| Formula | Case | Method | Remark | Result |
|---|---|---|---|---|
| H2O(a) → OH(a) + H(a) on Si-terminated Mo3Si(110) predosed to a coverage of 17.7 O atoms/nm² | 1.35 nm² cell | harmonic transition-state theory on optB88-vdW//rev-vdW-DF2 | the same calculation in rev-vdW-DF2 missed its lab check on clean surfaces' barriers; the layer has a lower arrangement that the search missed; the barrier may be far too high, as the path may not begin at the reactant's lowest pose; the surface itself rearranges; counts from the reactant's rearranged layer; the top may be too high, as its layer is in a higher form than the reactant's; may include a further rebuilding of the surface; only an estimate, as no saddle converged; may be too fast, as any rise to the separated fragments isn't counted | log10 of the reaction probability per collision from the gas (300 °C, if the layer doesn't block it) -11.1 |
| N2H4* → NH2NH* + H* on Ru(0001) precovered with 2.9 CH2CHCH2/nm² | 1.02 nm² cell | harmonic transition-state theory on r2SCAN+rVV10//rev-vdW-DF2 | the same calculation in rev-vdW-DF2 missed its lab check on clean surfaces' barriers; any barrier to entering the layer is left out | log10 of the reaction probability per collision from the gas (300 °C, if the layer doesn't block it) 0.0 |
| reaction Ni(CH2CHCH2)(Cp)* → Ni(CH2CCH2)(Cp)* + H* on Si-terminated NiSi2(111) precovered with 5.2 I per nm² | 1.15 nm² cell | harmonic transition-state theory on RPBE//rev-vdW-DF2 | any barrier to entering the layer is left out; may be too fast, as any rise to the separated fragments isn't counted | log10 of the reaction probability per collision from the gas (300 °C, if the layer doesn't block it) -19.9 |
| reaction AlH2(iPr-amd)* → AlH2* + iPr-amd* on Al/Co-terminated CoAl(110) | iPr-amd: N,N'-diisopropylacetamidinate | harmonic transition-state theory on optB88-vdW//rev-vdW-DF2 | the same calculation in rev-vdW-DF2 missed its lab check on barriers; only an estimate, as no saddle converged; further bonds break past the saddle | log10 of the reaction probability per collision from the gas (300 °C) -1.1 |
| reaction Ni(dmap)2* → Ni(CH3N(CH3)CHCH(CH3)O)(dmap)* + H* on Ni/Si-terminated NiSi(111) precovered with 2.6 N(CH3)2 per nm² | 1.54 nm² cell, dmap: 1-dimethylamino-2-propoxide | harmonic transition-state theory on r2SCAN+rVV10//rev-vdW-DF2 | the same calculation in rev-vdW-DF2 missed its lab check on clean surfaces' barriers; the layer rearranges into a higher form than its reference, and a lower one may exist; any barrier to entering the layer is left out; may be too fast, as any rise to the separated fragments isn't counted | log10 of the reaction probability per collision from the gas (300 °C, if the layer doesn't block it) 0.0 |
| Rh(CH2CHCH2)3* → Rh(CH2CHCH2)2* + CH2CHCH2* on CO-precovered Rh(211) (7.3 CO/nm²) | 1.78 nm² cell | harmonic transition-state theory on optB88-vdW//rev-vdW-DF2 | the same calculation in rev-vdW-DF2 missed its lab check on clean surfaces' barriers; any barrier to entering the layer is left out; may be too fast, as any rise to the separated fragments isn't counted | log10 of the reaction probability per collision from the gas (300 °C, if the layer doesn't block it) 0.0 |
| Co(CO)4* → Co(CO)3* + CO* on H-precovered (12.8 nm⁻²) Co/Si-terminated CoSi(100) | 1.17 nm² cell | harmonic transition-state theory on rev-vdW-DF2 | this method missed its lab check on clean surfaces' barriers; may be too fast, as any rise to the separated fragments isn't counted; further bonds break past the saddle | log10 of the reaction probability per collision from the gas (300 °C, if the layer doesn't block it) 0.0 |
| CH3CH2I* → C2H5* + I* on acac-precovered Mo(110) (2.3 acac/nm²) | 1.75 nm² cell, acac: acetylacetonate | harmonic transition-state theory on r2SCAN+rVV10//rev-vdW-DF2 | the same calculation in rev-vdW-DF2 missed its lab check on clean surfaces' barriers; the layer has a lower arrangement that the search missed; any barrier to entering the layer is left out | log10 of the reaction probability per collision from the gas (300 °C, if the layer doesn't block it) -0.1 |
| reaction Co(iPr-dad)2* → Co(CH3CH(CH3)NCHCNCH(CH3)CH3)(iPr-dad)* + H* on Si-terminated CoSi2(111) precovered with 6.1 Co per nm² | 1.49 nm² cell, iPr-dad: 1,4-diisopropyl-1,4-diazabutadiene | harmonic transition-state theory on RPBE//rev-vdW-DF2 | may be too fast, as any rise to the separated fragments isn't counted | log10 of the reaction probability per collision from the gas (300 °C) -12.0 |
| reaction Pt(CH3)2(CO)2* → Pt(CH3)(CO)2* + CH3* on Si-terminated PtSi(011) (axes b < a < c) precovered with 15.8 Si per nm² | 1.58 nm² cell | harmonic transition-state theory on rev-vdW-DF2 | this method missed its lab check on clean surfaces' barriers; the barrier may be too high, as the path starts above the reactants' lowest state; the surface itself rearranges; the search may have missed a lower arrangement of the layer; may be too fast, as any rise to the separated fragments isn't counted | log10 of the reaction probability per collision from the gas (300 °C) -2.1 |
| reaction Ir(EtCp)(cod)* → Ir(cod)* + (EtCp)* on Ir(211) precovered with 1.1 (EtCp) per nm² | 1.82 nm² cell, cod: 1,5-cyclooctadiene | harmonic transition-state theory on rev-vdW-DF2 | this method missed its lab check on clean surfaces' barriers; the barrier may be far too high, as the path may not begin at the reactant's lowest pose; the layer rearranges into a higher form than its reference, and a lower one may exist; the search may have missed a lower arrangement of the layer; the path may rise further; any barrier to entering the layer is left out; only an estimate, as no saddle converged; may be too fast, as any rise to the separated fragments isn't counted | log10 of the reaction probability per collision from the gas (300 °C, if the layer doesn't block it) -0.8 |
| reaction SiH2I2* → SiH2I* + I* on Si-terminated NbSi2(10-12) precovered with 7.8 CH3O per nm² | 1.53 nm² cell | harmonic transition-state theory on rev-vdW-DF2 | this method missed its lab check on clean surfaces' barriers; the saddle has no imaginary mode on a rigid slab; the surface itself rearranges; the layer rearranges into a higher form than its reference, and a lower one may exist; any barrier to entering the layer is left out | log10 of the reaction probability per collision from the gas (300 °C, if the layer doesn't block it) -27.7 |
| reaction Ru(dmbd)(CO)3* → Ru(dmbd)(CO)2* + CO* on Al-terminated RuAl(100) precovered with 4.3 C2H5 per nm² | 1.61 nm² cell, dmbd: 2,3-dimethylbutadiene | harmonic transition-state theory on RPBE//rev-vdW-DF2 | the saddle has no imaginary mode on a rigid slab; may be too fast, as any rise to the separated fragments isn't counted | log10 of the reaction probability per collision from the gas (300 °C, if the layer doesn't block it) -39.3 |
| I loss from SiH2I2* to give SiH2I* and I* on the Si-terminated (112) facet of tetragonal-phase WSi2 already covered by 5.6 I adatoms per nm² | 1.24 nm² cell | harmonic transition-state theory on r2SCAN+rVV10//rev-vdW-DF2 | the same calculation in rev-vdW-DF2 missed its lab check on clean surfaces' barriers; the layer has a lower arrangement that the search missed; the surface itself rearranges; the layer rearranges into a higher form than its reference, and a lower one may exist; may include a further rebuilding of the surface | log10 of the reaction probability per collision from the gas (300 °C, if the layer doesn't block it) -15.2 |
| reaction Cu(dmap)2* → Cu(CH3N(CH3)CH2C(CH3)O)(dmap)* + H* on Al/Cu-terminated θ-CuAl2(101) | dmap: 1-dimethylamino-2-propoxide | harmonic transition-state theory on RPBE//rev-vdW-DF2 | the barrier may be far too high, as the path may not begin at the reactant's lowest pose; it probably has a faster way to split | log10 of the reaction probability per collision from the gas (300 °C) 0.0 |
| dissociation of adsorbed Al(CH3)2Cl into adsorbed Al(CH3)Cl and CH3 on Al-terminated Al3Ta(110) with 17.9 preadsorbed Ta atoms per nm² | 1.4 nm² cell | harmonic transition-state theory on optB88-vdW//rev-vdW-DF2 | the same calculation in rev-vdW-DF2 missed its lab check on clean surfaces' barriers; no saddle, as the path falls straight to the products; may be too fast, as any rise to the separated fragments isn't counted; further bonds break past the saddle | log10 of the reaction probability per collision from the gas (300 °C) 0.0 |
| reaction AlCpI2* → AlCpI* + I* on Al-terminated NiAl(100) | - | harmonic transition-state theory on rev-vdW-DF2 | this method missed its lab check on barriers | log10 of the reaction probability per collision from the gas (300 °C) 0.0 |
| dissociation of adsorbed SiH4 into adsorbed SiH3 and H on Cl-covered, Si-terminated tetragonal MoSi2(112) (8.1 Cl nm⁻²) | 1.24 nm² cell | harmonic transition-state theory on r2SCAN+rVV10//rev-vdW-DF2 | the same calculation in rev-vdW-DF2 missed its lab check on clean surfaces' barriers; the layer has a lower arrangement that the search missed; the surface itself rearranges; the layer rearranges into a higher form than its reference, and a lower one may exist; may include a further rebuilding of the surface; a lower path, on which other bonds change too, may exist | log10 of the reaction probability per collision from the gas (300 °C, if the layer doesn't block it) -11.3 |
| reaction HBr* → Br* + H* on Al-terminated Al3Ti(110) precovered with 8.6 Br per nm² | 1.4 nm² cell | harmonic transition-state theory on rev-vdW-DF2 | this method missed its lab check on clean surfaces' barriers; the layer has a lower arrangement that the search missed; the surface itself rearranges; counts from the reactant's rearranged layer; may include a further rebuilding of the surface | log10 of the reaction probability per collision from the gas (300 °C, if the layer doesn't block it) -9.0 |
| SiH2Cl2* → SiH2Cl* + Cl* on Si-terminated RhSi(011) (MnP type, b < a < c) with 10.1 F nm⁻² preadsorbed | 1.58 nm² cell | harmonic transition-state theory on r2SCAN+rVV10//rev-vdW-DF2 | the same calculation in rev-vdW-DF2 missed its lab check on clean surfaces' barriers; the layer has a lower arrangement that the search missed; the surface itself rearranges; counts from the reactant's rearranged layer; the top may be too high, as its layer is in a higher form than the reactant's; may include a further rebuilding of the surface; any barrier to entering the layer is left out; only an estimate, as no saddle converged | log10 of the reaction probability per collision from the gas (300 °C, if the layer doesn't block it) -1.5 |